First-principles data

formula  functional  remark  thermochemical threshold energy at 0 K [eV]
the gas-phase dissociative electron attachment e⁻ + FeF2 → FeF + F⁻  PBE0-D3(BJ)//ωB97X-D3(BJ)  not checked against measurements; a ground state's spin is unsure  2.36
the gas-phase dissociative ionization e⁻ + Hf(NEt2) → Hf + NEt2⁺ (rearranged) + 2 e⁻  B2GP-PLYP-D3(BJ)//ωB97X-D3(BJ)  not checked against measurements; an atom's spin-orbit lowering may be too small  9.08
gas-phase dissociative ionization e⁻ + MoO2MeCl → MoO2Cl⁺ + CH3 + 2 e⁻  ωB97M-V//ωB97X-D3(BJ)  not checked against measurements  12.36
gas-phase dissociative ionization e⁻ + Si(OH)2(OEt) → Si(OH)(OEt)⁺ + OH + 2 e⁻  PBE0-D3(BJ)//ωB97X-D3(BJ)  not checked against measurements  11.92